formula, space group, theory, result
AgCuSn₂Te₄, "Fmm2, No. 42", r2SCAN+rVV10, average QTAIM atomic volume of Ag 25.0 Å^3; average QTAIM atomic volume of Cu 17.3 Å^3; average QTAIM atomic volume of Sn 26.9 Å^3; average QTAIM atomic volume of Te 37.8 Å^3
Tl4Te2Se5, Cm, r2SCAN+rVV10, average QTAIM atomic volume of Tl 30.4 Å^3; average QTAIM atomic volume of Te 30.5 Å^3; average QTAIM atomic volume of Se 32.5 Å^3
Sr₄OF₆, "P4₂/nmc, No. 137", r2SCAN, average QTAIM atomic volume of Sr 17.3 Å^3; average QTAIM atomic volume of O 22.5 Å^3; average QTAIM atomic volume of F 16.8 Å^3
IrAu₅Zn₆, "C2/m, No. 12", r2SCAN, average QTAIM atomic volume of Ir 19.5 Å^3; average QTAIM atomic volume of Au 19.4 Å^3; average QTAIM atomic volume of Zn 11.1 Å^3
La₃AsP₂, "I4/mmm, No. 139", r2SCAN+rVV10, average QTAIM atomic volume of La 22.6 Å^3; average QTAIM atomic volume of As 34.8 Å^3; average QTAIM atomic volume of P 33.6 Å^3
FePt₉Zn₂, "P4/mmm, No. 123", r2SCAN, average QTAIM atomic volume of Fe 9.4 Å^3; average QTAIM atomic volume of Pt 16.4 Å^3; average QTAIM atomic volume of Zn 9.8 Å^3
Lu₆Si₄O₁₇, "P2/c, No. 13", r2SCAN, average QTAIM atomic volume of Lu 12.2 Å^3; average QTAIM atomic volume of Si 2.8 Å^3; average QTAIM atomic volume of O 15.2 Å^3
Ni₆SiB₂, "Immm, No. 71", r2SCAN, average QTAIM atomic volume of Ni 10.1 Å^3; average QTAIM atomic volume of Si 10.0 Å^3; average QTAIM atomic volume of B 6.8 Å^3
BaPdGe3, I4mm, r2SCAN, average QTAIM atomic volume of Ba 24.8 Å^3; average QTAIM atomic volume of Pd 21.6 Å^3; average QTAIM atomic volume of Ge 20.9 Å^3
Mg2OsH4, Cmcm, r2SCAN, average QTAIM atomic volume of Mg 5.9 Å^3; average QTAIM atomic volume of Os 24.1 Å^3; average QTAIM atomic volume of H 8.8 Å^3
NiIrSn₂, "P-3m1, No. 164", r2SCAN, average QTAIM atomic volume of Ni 13.8 Å^3; average QTAIM atomic volume of Ir 22.0 Å^3; average QTAIM atomic volume of Sn 18.7 Å^3
Pd₃Au₄Zn₂, "Immm, No. 71", r2SCAN, average QTAIM atomic volume of Pd 16.6 Å^3; average QTAIM atomic volume of Au 18.2 Å^3; average QTAIM atomic volume of Zn 11.2 Å^3
YZrSi₂, "Amm2, No. 38", r2SCAN, average QTAIM atomic volume of Y 15.2 Å^3; average QTAIM atomic volume of Zr 17.1 Å^3; average QTAIM atomic volume of Si 22.9 Å^3
C9H10N2O, P-1, r2SCAN+rVV10, average QTAIM atomic volume of C 9.3 Å^3; average QTAIM atomic volume of H 5.9 Å^3; average QTAIM atomic volume of O 17.1 Å^3; average QTAIM atomic volume of N 12.7 Å^3
Pd6CuSn2, P42/mnm, r2SCAN, average QTAIM atomic volume of Pd 16.4 Å^3; average QTAIM atomic volume of Cu 11.3 Å^3; average QTAIM atomic volume of Sn 15.3 Å^3
Sc₄CuIn₃, "P4/mmm, No. 123", r2SCAN, average QTAIM atomic volume of Sc 13.1 Å^3; average QTAIM atomic volume of Cu 22.9 Å^3; average QTAIM atomic volume of In 30.9 Å^3
Sr₂Zn₃As₂O₂, "I4/mmm, No. 139", r2SCAN, average QTAIM atomic volume of Sr 17.2 Å^3; average QTAIM atomic volume of Zn 13.1 Å^3; average QTAIM atomic volume of As 28.7 Å^3; average QTAIM atomic volume of O 13.5 Å^3
RbBaCoH6, F-43m, r2SCAN, average QTAIM atomic volume of Rb 24.8 Å^3; average QTAIM atomic volume of Ba 28.1 Å^3; average QTAIM atomic volume of Co 11.1 Å^3; average QTAIM atomic volume of H 10.2 Å^3
La3Ag2Si4, C2/m, r2SCAN, average QTAIM atomic volume of La 22.8 Å^3; average QTAIM atomic volume of Ag 22.9 Å^3; average QTAIM atomic volume of Si 23.3 Å^3
LaFeNi, "Imma, No. 74", r2SCAN, average QTAIM atomic volume of La 20.4 Å^3; average QTAIM atomic volume of Ni 16.4 Å^3; average QTAIM atomic volume of Fe 15.5 Å^3
CdI2-type anhydrous magnesium chloride, -, r2SCAN+rVV10, average QTAIM atomic volume of Mg 5.4 Å^3; average QTAIM atomic volume of Cl 30.4 Å^3
C28H24CoN18, P-1, r2SCAN+rVV10, average QTAIM atomic volume of Co 9.3 Å^3; average QTAIM atomic volume of C 9.4 Å^3; average QTAIM atomic volume of N 15.1 Å^3; average QTAIM atomic volume of H 5.9 Å^3
C₁₈H₁₇N₃S₂, "P2₁, No. 4", r2SCAN+rVV10, average QTAIM atomic volume of C 10.6 Å^3; average QTAIM atomic volume of H 6.3 Å^3; average QTAIM atomic volume of N 12.4 Å^3; average QTAIM atomic volume of S 28.6 Å^3
NdMgGa, "P-62m, No. 189", r2SCAN, average QTAIM atomic volume of Nd 23.7 Å^3; average QTAIM atomic volume of Mg 9.0 Å^3; average QTAIM atomic volume of Ga 40.0 Å^3
Pd3Zn2Al, Cmmm, r2SCAN, average QTAIM atomic volume of Pd 18.4 Å^3; average QTAIM atomic volume of Zn 11.3 Å^3; average QTAIM atomic volume of Al 6.2 Å^3
Co₃Ni₂Ir₂, "C2/m, No. 12", r2SCAN, average QTAIM atomic volume of Co 10.1 Å^3; average QTAIM atomic volume of Ni 10.2 Å^3; average QTAIM atomic volume of Ir 16.5 Å^3
BaScZn₂, "P4/mmm, No. 123", r2SCAN, average QTAIM atomic volume of Ba 28.7 Å^3; average QTAIM atomic volume of Sc 13.2 Å^3; average QTAIM atomic volume of Zn 28.2 Å^3
Hf₂Pt₂CuZn, "Ibam, No. 72", r2SCAN, average QTAIM atomic volume of Hf 13.2 Å^3; average QTAIM atomic volume of Pt 24.2 Å^3; average QTAIM atomic volume of Cu 14.0 Å^3; average QTAIM atomic volume of Zn 12.8 Å^3
Ni2InSn2, Pmmn, r2SCAN, average QTAIM atomic volume of Ni 14.3 Å^3; average QTAIM atomic volume of In 18.4 Å^3; average QTAIM atomic volume of Sn 21.5 Å^3
NaMg₃(HAsO₄)₂(AsO₄), "C2/c, No. 15", r2SCAN, average QTAIM atomic volume of Na 8.6 Å^3; average QTAIM atomic volume of Mg 4.7 Å^3; average QTAIM atomic volume of H 1.3 Å^3; average QTAIM atomic volume of As 7.4 Å^3; average QTAIM atomic volume of O 15.2 Å^3
CdNpBr6, C2/m, r2SCAN+rVV10, average QTAIM atomic volume of Cd 17.0 Å^3; average QTAIM atomic volume of Np 19.4 Å^3; average QTAIM atomic volume of Br 36.7 Å^3
Sc₄O₄Se₃, "Amm2, No. 38", r2SCAN, average QTAIM atomic volume of Sc 9.4 Å^3; average QTAIM atomic volume of O 12.8 Å^3; average QTAIM atomic volume of Se 26.4 Å^3